Br12Mg3Tl5 (P-62m, no. 189) was studied in r2SCAN+rVV10, where its average Bader charge of Tl equals 0.72 e, its average Bader charge of Mg equals 1.72 e and its average Bader charge of Br equals -0.73 e.
Within r²SCAN, Ni7Y3Zn2 (R-3m, no. 166) is found to have an average Bader charge of Y of 1.58 e, an average Bader charge of Ni of -0.64 e and an average Bader charge of Zn of -0.12 e.